| formula | space group | method | result |
|---|---|---|---|
| YMg11Cu | C2/m, no. 12 | DFT (r2SCAN) | yttrium electric field gradient (Vzz) -0.78 ×10²¹ V/m²; electric field gradient asymmetry η at the yttrium nucleus 0.76; copper electric field gradient (Vzz) -1.00 ×10²¹ V/m²; electric field gradient asymmetry η at the copper nucleus 0.20; abs(CQ) for Cu 5.34 MHz; Cu NQR frequency ν_NQR (highest line) 2.69 MHz |
| Ga10Si2O19 | Cmc2_1, no. 36 | DFT (r2SCAN) | electron effective mass along a 0.34 m₀; me* along c 0.35 m₀; electron effective mass along [010] 0.35 m₀ |